DFT results

- orthorhombic AcHf4N6 (space group No. 63), (130) surface: r2SCAN meta-GGA surface energy γ 1.31 J/m^2
- orthorhombic CCoNd2 (space group No. 71), (015) surface: r2SCAN meta-GGA surface energy γ 1.01 J/m^2
- monoclinic Ca3O12Sn4Sr (space group No. 6), (101) surface: r2SCAN meta-GGA surface energy γ 1.39 J/m^2
- monoclinic AlBr48Sb15 (space group No. 8), (130) surface: r2SCAN+rVV10 surface energy γ 0.16 J/m^2
- monoclinic Al4KNa3Te6 (space group No. 12), (021) surface: r2SCAN+rVV10 surface energy γ 0.44 J/m^2
- tetragonal PbPd5Si (space group No. 123), (112) surface: r2SCAN meta-GGA surface energy γ 1.35 J/m^2
- Ba3MgTl (space group Pmc21), (021) surface: r2SCAN+rVV10 surface energy γ 0.50 J/m^2
- orthorhombic Ba7In3O2 (space group No. 65), (021) surface: r2SCAN meta-GGA surface energy γ 0.50 J/m^2
- Ca7Zn24SnO32 (space group P1), (001) surface: r2SCAN meta-GGA surface energy γ 0.69 J/m^2
- orthorhombic AlSc3Si2 (space group No. 71), (112) surface: r2SCAN+rVV10 surface energy γ 1.51 J/m^2
- cubic MoTc2Ti (space group No. 225), (221) surface: r2SCAN+rVV10 surface energy γ 3.59 J/m^2
- orthorhombic BMoTa (space group No. 63), (061) surface: r2SCAN meta-GGA surface energy γ 3.46 J/m^2
- monoclinic CuMg2O8V2 (space group No. 14), (011) surface: r2SCAN+U surface energy γ 0.95 J/m^2
- rhombohedral CuO3P (space group No. 148), (10-11) surface: r2SCAN meta-GGA surface energy γ 0.28 J/m^2
- monoclinic Ge4STe3 (space group No. 13), (100) surface: r2SCAN+rVV10 surface energy γ 0.35 J/m^2
- La8LuSc7O24 (space group P-1), (1-10) surface: r2SCAN meta-GGA surface energy γ 1.25 J/m^2
- CsCl-type AlSc, (211) surface: r2SCAN+rVV10 surface energy γ 1.66 J/m^2
- spinel CoO4Rh2, (111) surface: r2SCAN meta-GGA surface energy γ 1.51 J/m^2
- orthorhombic Cu3La2Pd (space group No. 51), (210) surface: r2SCAN meta-GGA surface energy γ 1.04 J/m^2
- orthorhombic Sb2Tc (space group No. 58), (101) surface: r2SCAN meta-GGA surface energy γ 0.66 J/m^2
- monoclinic AgAuSe4 (space group No. 11), (10-1) surface: r2SCAN meta-GGA surface energy γ 0.21 J/m^2
- NaSmCoWO6 (space group P21), (001) surface: r2SCAN+U+rVV10 surface energy γ 0.96 J/m^2
- monoclinic FeSi2Tb (space group No. 11), (001) surface: r2SCAN meta-GGA surface energy γ 1.60 J/m^2
- cubic AlMn4V3 (space group No. 229), (310) surface: r2SCAN meta-GGA surface energy γ 2.26 J/m^2
- triclinic Ag4Al8Cu4SeTe15 (space group No. 1), (111) surface: r2SCAN meta-GGA surface energy γ 0.38 J/m^2
- cubic Al5Bi3O12 (space group No. 230), (100) surface: r2SCAN meta-GGA (remark: may be polar) surface energy γ 1.82 J/m^2
- hexagonal La3Pt5 (space group No. 189), (10-10) surface: r2SCAN meta-GGA surface energy γ 1.18 J/m^2
- AgMgInSe3 (space group C2221), (130) surface: r2SCAN+rVV10 surface energy γ 0.52 J/m^2
- hexagonal Laves phase Ru2Sc, (11-23) surface: r2SCAN+rVV10 surface energy γ 2.72 J/m^2
- cubic MgPt7 (space group No. 225), (211) surface: r2SCAN meta-GGA surface energy γ 1.92 J/m^2
- orthorhombic AgCs3Sn4 (space group No. 59), (100) surface: r2SCAN+rVV10 surface energy γ 0.32 J/m^2
- NiSnP (space group Pbca), (001) surface, no spin: r2SCAN meta-GGA surface energy γ 0.77 J/m^2